At the HSE06 on r2SCAN geometries level, heavily doped SiGe (F-43m) with 3.12% substitution of Si by Bi ([Bi] = 7.3×10²⁰ cm⁻³) (long-range-ordered alloy, regularly spaced neutral dopants, constrained to the pristine r2SCAN cell, no SO coupling) (remark: not checked against measurements) shows a VBM shift upon doping, with host-core alignment of -0.014 eV, a spectral weight retained by the valence band edge of 98 %, a Bi contribution to the valence band maximum of 3.1 %, a change in CBM energy due to doping, with the host atom cores as reference of -0.088 eV, a spectral weight retained by the conduction band edge of 87 % and a fraction of the conduction band edge state on bismuth of 5.6 %. At the TASK on r2SCAN geometries level, the F-43m phase of GaAs with Si-for-As substitution at 6.25% of the As positions (doping level 1.4×10²¹ cm⁻³) (regularly spaced neutral dopants, constrained to the pristine r2SCAN cell, no SO coupling) (remark: not checked against measurements) shows a VBM shift upon doping, with host-core alignment of 0.199 eV, a spectral weight retained by the valence band edge of 95 %, a Si contribution to the valence band maximum of 6.0 %, a change in CBM energy due to doping, with the host atom cores as reference of 0.218 eV, a spectral weight retained by the conduction band edge of 96 % and a fraction of the conduction band edge state on silicon of 1.7 %. At the HSE06 on r2SCAN geometries level, Nb-doped β-Ga2O3 (C2/m, 8.33% of Ga sites substituted, 3.2×10²¹ cm⁻³) (neutral impurity under periodic boundary conditions, site surrounded by 6 O, site-symmetry group m (Cs), cell held at the undoped r2SCAN lattice, without spin-orbit coupling) (remark: not checked against measurements) shows a VBM shift upon doping, with host-core alignment of -0.064 eV, a spectral weight retained by the valence band edge of 96 %, a Nb contribution to the valence band maximum of 0.2 %, a difference in valence band edge energy between spin channels (minority minus majority) of 0.023 eV, a change in CBM energy due to doping, with the host atom cores as reference of 0.255 eV and a spectral weight retained by the conduction band edge of 86 %. According to TASK on r2SCAN geometries, C2/m β-Ga2O3 with 2.5% Zr substitution on the Ga sublattice (9.5×10²⁰ dopants/cm³) (periodically repeated neutral dopants, site with 6 O neighbors, r2SCAN lattice constants of the pristine host, no SOC) (remark: not checked against measurements) has a VBM shift upon doping, with host-core alignment of -0.041 eV, a spectral weight retained by the valence band edge of 96 %, a Zr contribution to the valence band maximum of 0.0 %, a change in CBM energy due to doping, with the host atom cores as reference of 0.015 eV, a spectral weight retained by the conduction band edge of 97 % and a fraction of the conduction band edge state on zirconium of 0.5 %. At the r2SCAN meta-GGA level, hexagonal ZnO (P63mc) with F substituting for 6.25% of the O atoms (2.6×10²¹ cm⁻³) (regularly spaced neutral dopants, constrained to the pristine r2SCAN cell, no SO coupling) (remark: not checked against measurements) shows a VBM shift upon doping, with host-core alignment of -0.022 eV, a spectral weight retained by the valence band edge of 83 %, a F contribution to the valence band maximum of 0.1 %, a change in CBM energy due to doping, with the host atom cores as reference of -0.203 eV, a spectral weight retained by the conduction band edge of 98 % and a fraction of the conduction band edge state on fluorine of 1.6 %. At the TASK on r2SCAN geometries level, ZnO (P63mc) with Se on 1.39% of the O sites (5.9×10²⁰ cm⁻³) (periodic array of neutral dopants, at the undoped r2SCAN lattice, no spin-orbit coupling) (remark: not checked against measurements) shows a VBM shift upon doping, with host-core alignment of 0.038 eV, a spectral weight retained by the valence band edge of 93 %, a Se contribution to the valence band maximum of 7.8 %, a change in CBM energy due to doping, with the host atom cores as reference of 0.044 eV, a spectral weight retained by the conduction band edge of 98 % and a fraction of the conduction band edge state on selenium of 0.7 %. At the TASK on r2SCAN geometries level, Si3Ge (space group P-4m2) in which Te replaces 2.08% of the Ge atoms (2.5×10²⁰ cm⁻³) (long-range-ordered alloy, regularly spaced neutral dopants, constrained to the pristine r2SCAN cell, no SO coupling) (remark: not checked against measurements; its carriers are neither clearly free nor bound) shows a VBM shift upon doping, with host-core alignment of -0.026 eV, a spectral weight retained by the valence band edge of 98 % and a Te contribution to the valence band maximum of 0.6 %. At the TASK on r2SCAN geometries level, heavily doped InP (F-43m) with 1.56% substitution of P by Bi ([Bi] = 3.1×10²⁰ cm⁻³) (periodic dopant array, charge state q = 0, cell fixed to the undoped r2SCAN+rVV10 lattice, no SOC) (remark: not checked against measurements) shows a VBM shift upon doping, with host-core alignment of 0.090 eV, a spectral weight retained by the valence band edge of 84 %, a Bi contribution to the valence band maximum of 8.9 %, a change in CBM energy due to doping, with the host atom cores as reference of 0.003 eV, a spectral weight retained by the conduction band edge of 99 % and a fraction of the conduction band edge state on bismuth of 0.4 %. According to r2SCAN meta-GGA, 3C-SiC (F-43m) with P on 3.7% of the C sites (1.8×10²¹ cm⁻³) (periodic array of neutral dopants, at the undoped r2SCAN lattice, no spin-orbit coupling) (remark: not checked against measurements) has a VBM shift upon doping, with host-core alignment of 0.004 eV, a spectral weight retained by the valence band edge of 96 %, a P contribution to the valence band maximum of 6.7 %, a change in CBM energy due to doping, with the host atom cores as reference of -0.134 eV, a spectral weight retained by the conduction band edge of 98 % and a fraction of the conduction band edge state on phosphorus of 3.7 %. At the HSE06 on r2SCAN geometries level, hexagonal ZnO (P63mc) with Hf substituting for 2.78% of the Zn atoms (1.2×10²¹ cm⁻³) (regularly spaced neutral dopants, constrained to the pristine r2SCAN cell, no SO coupling) (remark: not checked against measurements) shows a VBM shift upon doping, with host-core alignment of -0.020 eV, a spectral weight retained by the valence band edge of 83 %, a Hf contribution to the valence band maximum of 0.1 %, a change in CBM energy due to doping, with the host atom cores as reference of -0.269 eV, a spectral weight retained by the conduction band edge of 99 % and a fraction of the conduction band edge state on hafnium of 1.6 %. At the HSE06 on r2SCAN geometries level, InGaZnO4 (R3m) with Ge on 11.1% of the In sites (1.4×10²¹ cm⁻³) (crystal with Ga and Zn in separate layers, periodic array of neutral dopants, at the undoped r2SCAN lattice, no spin-orbit coupling) (remark: not checked against measurements) shows a VBM shift upon doping, with host-core alignment of 0.016 eV, a spectral weight retained by the valence band edge of 98 %, a Ge contribution to the valence band maximum of 0.0 %, a change in CBM energy due to doping, with the host atom cores as reference of -0.298 eV, a spectral weight retained by the conduction band edge of 97 % and a fraction of the conduction band edge state on germanium of 4.1 %. According to HSE06 on r2SCAN geometries, diamond-structure Si (Fd-3m) in which Sb replaces 1.85% of the atoms (N_Sb = 9.2×10²⁰ cm⁻³) (regularly spaced neutral dopants, constrained to the pristine r2SCAN cell, no SO coupling) (remark: not checked against measurements) has a VBM shift upon doping, with host-core alignment of -0.044 eV, a spectral weight retained by the valence band edge of 99 %, a Sb contribution to the valence band maximum of 4.1 %, a change in CBM energy due to doping, with the host atom cores as reference of -0.086 eV, a spectral weight retained by the conduction band edge of 98 % and a fraction of the conduction band edge state on antimony of 5.0 %. At the TASK on r2SCAN geometries level, GaN (space group P6_3mc) doped with 6.1×10²⁰ cm⁻³ of Mg replacing 1.39% of the Ga atoms (regularly spaced neutral dopants, constrained to the pristine r2SCAN cell, no SO coupling) (remark: not checked against measurements) shows a VBM shift upon doping, with host-core alignment of 0.044 eV, a spectral weight retained by the valence band edge of 92 %, a Mg contribution to the valence band maximum of 0.3 %, a change in CBM energy due to doping, with the host atom cores as reference of 0.052 eV, a spectral weight retained by the conduction band edge of 99 % and a fraction of the conduction band edge state on magnesium of 0.1 %. According to LAK on r2SCAN geometries, Si3Ge (space group P-4m2) in which C replaces 2.08% of the Ge atoms (2.5×10²⁰ cm⁻³) (long-range-ordered alloy, regularly spaced neutral dopants, constrained to the pristine r2SCAN cell, no SO coupling) (remark: not checked against measurements) has a VBM shift upon doping, with host-core alignment of -0.003 eV, a spectral weight retained by the valence band edge of 98 %, a C contribution to the valence band maximum of 0.3 %, a change in CBM energy due to doping, with the host atom cores as reference of 0.000 eV, a spectral weight retained by the conduction band edge of 98 % and a fraction of the conduction band edge state on carbon of 0.6 %. At the TASK on r2SCAN geometries level, In2O3 (Ia-3) doped with scandium to 9.5×10²⁰ cm⁻³ (3.12% of the indium sites) (neutral dopant in a periodic supercell, site coordinated by 6 O, undoped r2SCAN lattice parameters, site symmetry 2, without SOC) (remark: not checked against measurements; another form is close in energy, and other methods may prefer it) shows a VBM shift upon doping, with host-core alignment of -0.003 eV, a spectral weight retained by the valence band edge of 96 %, a Sc contribution to the valence band maximum of 0.1 %, a change in CBM energy due to doping, with the host atom cores as reference of 0.093 eV, a spectral weight retained by the conduction band edge of 98 % and a fraction of the conduction band edge state on scandium of 0.5 %. According to HSE06 on r2SCAN geometries, diamond-structure Si (Fd-3m) in which Te replaces 0.781% of the atoms (N_Te = 3.9×10²⁰ cm⁻³) (regularly spaced neutral dopants, constrained to the pristine r2SCAN cell, no SO coupling) (remark: not checked against measurements) has a VBM shift upon doping, with host-core alignment of -0.040 eV, a spectral weight retained by the valence band edge of 99 %, a Te contribution to the valence band maximum of 1.1 %, a change in CBM energy due to doping, with the host atom cores as reference of -0.141 eV, a spectral weight retained by the conduction band edge of 80 % and a fraction of the conduction band edge state on tellurium of 8.3 %. At the r2SCAN meta-GGA level, hexagonal ZnO (P63mc) with Al substituting for 6.25% of the Zn atoms (2.6×10²¹ cm⁻³) (regularly spaced neutral dopants, constrained to the pristine r2SCAN cell, no SO coupling) (remark: not checked against measurements) shows a VBM shift upon doping, with host-core alignment of -0.042 eV, a spectral weight retained by the valence band edge of 75 %, an Al contribution to the valence band maximum of 0.1 %, a change in CBM energy due to doping, with the host atom cores as reference of -0.120 eV, a spectral weight retained by the conduction band edge of 99 % and a fraction of the conduction band edge state on aluminum of 2.4 %. According to HSE06 on r2SCAN geometries, In2O3 (Ia-3) doped with gallium to 9.5×10²⁰ cm⁻³ (3.12% of the indium sites) (neutral dopant in a periodic supercell, site coordinated by 6 O, undoped r2SCAN lattice parameters, site symmetry -3, without SOC) (remark: not checked against measurements; another form is close in energy, and other methods may prefer it) has a VBM shift upon doping, with host-core alignment of 0.016 eV, a spectral weight retained by the valence band edge of 97 %, a Ga contribution to the valence band maximum of 0.2 %, a change in CBM energy due to doping, with the host atom cores as reference of -0.012 eV, a spectral weight retained by the conduction band edge of 100 % and a fraction of the conduction band edge state on gallium of 1.7 %. At the TASK on r2SCAN geometries level, InGaZnO4 (R3m) with Sn on 11.1% of the Ga sites (1.4×10²¹ cm⁻³) (crystal with Ga and Zn in separate layers, periodic array of neutral dopants, at the undoped r2SCAN lattice, no spin-orbit coupling) (remark: not checked against measurements) shows a VBM shift upon doping, with host-core alignment of -0.038 eV, a spectral weight retained by the valence band edge of 97 %, a Sn contribution to the valence band maximum of 0.1 %, a change in CBM energy due to doping, with the host atom cores as reference of -0.265 eV, a spectral weight retained by the conduction band edge of 97 % and a fraction of the conduction band edge state on tin of 6.3 %. At the TASK on r2SCAN geometries level, 4H-SiC (P63mc) with Sb on 2.08% of the C sites (1.0×10²¹ cm⁻³) (periodic array of neutral dopants, site beside 4 Si (hexagonal), at the undoped r2SCAN lattice, site symmetry 3m, no spin-orbit coupling) (remark: not checked against measurements; another form is close in energy, and other methods may prefer it) shows a VBM shift upon doping, with host-core alignment of 0.290 eV, a spectral weight retained by the valence band edge of 60 %, a Sb contribution to the valence band maximum of 22 %, a change in CBM energy due to doping, with the host atom cores as reference of -0.131 eV, a spectral weight retained by the conduction band edge of 97 % and a fraction of the conduction band edge state on antimony of 3.6 %. At the TASK on r2SCAN geometries level, the 3C polytype of SiC (F-43m) with arsenic substituting for 3.12% of the carbon at a dopant density of 1.5×10²¹ cm⁻³ (regularly spaced neutral dopants, constrained to the pristine r2SCAN cell, no SO coupling) (remark: not checked against measurements) shows a VBM shift upon doping, with host-core alignment of 0.058 eV, a spectral weight retained by the valence band edge of 91 %, an As contribution to the valence band maximum of 7.4 %, a change in CBM energy due to doping, with the host atom cores as reference of -0.138 eV, a spectral weight retained by the conduction band edge of 99 % and a fraction of the conduction band edge state on arsenic of 2.4 %. According to TASK on r2SCAN geometries, InGaZnO4 in the R3m structure with 25% Tl occupancy of the In positions (dopant density 3.1×10²¹ cm⁻³) (crystal with separate Ga and Zn layers, neutral dopants in a periodic supercell, undoped r2SCAN lattice parameters, without SOC) (remark: not checked against measurements) has a VBM shift upon doping, with host-core alignment of 0.006 eV, a spectral weight retained by the valence band edge of 99 %, a Tl contribution to the valence band maximum of 0.3 %, a change in CBM energy due to doping, with the host atom cores as reference of -0.421 eV, a spectral weight retained by the conduction band edge of 90 % and a fraction of the conduction band edge state on thallium of 22 %. According to TASK on r2SCAN geometries, B-doped β-Ga2O3 (C2/m, 4.17% of Ga sites substituted, 1.6×10²¹ cm⁻³) (neutral impurity under periodic boundary conditions, site surrounded by 4 O, site-symmetry group m (Cs), cell held at the undoped r2SCAN lattice, without spin-orbit coupling) (remark: not checked against measurements; another form is close in energy, and other methods may prefer it) has a VBM shift upon doping, with host-core alignment of 0.050 eV, a spectral weight retained by the valence band edge of 72 %, a B contribution to the valence band maximum of 0.0 %, a change in CBM energy due to doping, with the host atom cores as reference of 0.044 eV, a spectral weight retained by the conduction band edge of 97 % and a fraction of the conduction band edge state on boron of 0.7 %. According to r2SCAN meta-GGA, GaN (space group P6_3mc) doped with 9.2×10²⁰ cm⁻³ of Mg replacing 2.08% of the Ga atoms (regularly spaced neutral dopants, constrained to the pristine r2SCAN cell, no SO coupling) (remark: not checked against measurements) has a VBM shift upon doping, with host-core alignment of 0.046 eV, a spectral weight retained by the valence band edge of 96 %, a Mg contribution to the valence band maximum of 0.3 %, a change in CBM energy due to doping, with the host atom cores as reference of 0.076 eV, a spectral weight retained by the conduction band edge of 99 % and a fraction of the conduction band edge state on magnesium of 0.2 %. According to r2SCAN meta-GGA, InGaZnO4 (R3m) with Nb on 25% of the In sites (3.1×10²¹ cm⁻³) (crystal with Ga and Zn in separate layers, periodic array of neutral dopants, at the undoped r2SCAN lattice, site symmetry 3m, no spin-orbit coupling) (remark: not checked against measurements; another form is close in energy, and other methods may prefer it; dopant states pin the Fermi level, so the carrier count is an estimate) has a VBM shift upon doping, with host-core alignment of 0.015 eV, a spectral weight retained by the valence band edge of 98 %, a Nb contribution to the valence band maximum of 0.1 %, a difference in valence band edge energy between spin channels (minority minus majority) of 0.004 eV, a change in CBM energy due to doping, with the host atom cores as reference of 0.172 eV and a spectral weight retained by the conduction band edge of 88 %. According to r2SCAN meta-GGA, heavily doped SiGe (F-43m) with 1.56% substitution of Ge by P ([P] = 3.7×10²⁰ cm⁻³) (long-range-ordered alloy, regularly spaced neutral dopants, constrained to the pristine r2SCAN cell, no SO coupling) (remark: not checked against measurements) has a VBM shift upon doping, with host-core alignment of -0.028 eV, a spectral weight retained by the valence band edge of 99 %, a P contribution to the valence band maximum of 0.5 %, a change in CBM energy due to doping, with the host atom cores as reference of -0.045 eV, a spectral weight retained by the conduction band edge of 97 % and a fraction of the conduction band edge state on phosphorus of 2.7 %. At the TASK on r2SCAN+rVV10 geometries level, 2H-WS2:P (P63/mmc, [P] = 5.7×10²⁰ cm⁻³, 1.56% of S sites) (layered bulk, periodic dopants (q = 0), undoped r2SCAN+rVV10 cell, w/o SOC) (remark: not checked against measurements) shows a VBM shift upon doping, with host-core alignment of 0.082 eV, a spectral weight retained by the valence band edge of 96 %, a P contribution to the valence band maximum of 2.5 %, a change in CBM energy due to doping, with the host atom cores as reference of 0.018 eV, a spectral weight retained by the conduction band edge of 98 % and a fraction of the conduction band edge state on phosphorus of 0.1 %. At the TASK on r2SCAN geometries level, the F-43m phase of InAs with Al-for-In substitution at 6.25% of the In positions (doping level 1.1×10²¹ cm⁻³) (periodic dopant array, charge state q = 0, cell fixed to the undoped r2SCAN+rVV10 lattice, no SOC) (remark: not checked against measurements) shows a VBM shift upon doping, with host-core alignment of -0.045 eV, a spectral weight retained by the valence band edge of 97 %, an Al contribution to the valence band maximum of 0.6 %, a change in CBM energy due to doping, with the host atom cores as reference of 0.043 eV, a spectral weight retained by the conduction band edge of 100 % and a fraction of the conduction band edge state on aluminum of 2.0 %. According to r2SCAN meta-GGA, heavily doped GaAs (F-43m) with 3.7% substitution of Ga by Ge ([Ge] = 8.1×10²⁰ cm⁻³) (regularly spaced neutral dopants, constrained to the pristine r2SCAN cell, no SO coupling) (remark: not checked against measurements; its carriers are neither clearly free nor bound) has a VBM shift upon doping, with host-core alignment of -0.039 eV, a spectral weight retained by the valence band edge of 99 % and a Ge contribution to the valence band maximum of 0.6 %. At the r2SCAN meta-GGA level, Si3Ge (space group P-4m2) in which Sn replaces 1.56% of the Ge atoms (1.9×10²⁰ cm⁻³) (long-range-ordered alloy, regularly spaced neutral dopants, constrained to the pristine r2SCAN cell, no SO coupling) (remark: not checked against measurements) shows a VBM shift upon doping, with host-core alignment of 0.007 eV, a spectral weight retained by the valence band edge of 99 %, a Sn contribution to the valence band maximum of 1.0 %, a change in CBM energy due to doping, with the host atom cores as reference of -0.001 eV, a spectral weight retained by the conduction band edge of 100 % and a fraction of the conduction band edge state on tin of 0.8 %. According to LAK on r2SCAN geometries, In2O3 (Ia-3) doped with tungsten to 9.5×10²⁰ cm⁻³ (3.12% of the indium sites) (neutral dopant in a periodic supercell, site coordinated by 6 O, undoped r2SCAN lattice parameters, site symmetry 2, without SOC) (remark: not checked against measurements; another form is close in energy, and other methods may prefer it) has a VBM shift upon doping, with host-core alignment of -0.052 eV, a spectral weight retained by the valence band edge of 91 %, a W contribution to the valence band maximum of 0.0 %, a difference in valence band edge energy between spin channels (minority minus majority) of 0.015 eV, a change in CBM energy due to doping, with the host atom cores as reference of 0.018 eV and a spectral weight retained by the conduction band edge of 98 %. According to r2SCAN on r2SCAN+rVV10 geometries, phosphorus-doped 2H-WSe2 (P63/mmc) at a doping concentration of 2.0×10²¹ cm⁻³ (6.25% of Se sites) (layered bulk, periodic dopants (q = 0), undoped r2SCAN+rVV10 cell, w/o SOC) (remark: not checked against measurements) has a VBM shift upon doping, with host-core alignment of 0.344 eV, a spectral weight retained by the valence band edge of 77 %, a P contribution to the valence band maximum of 14 %, a change in CBM energy due to doping, with the host atom cores as reference of 0.073 eV, a spectral weight retained by the conduction band edge of 95 % and a fraction of the conduction band edge state on phosphorus of 0.8 %.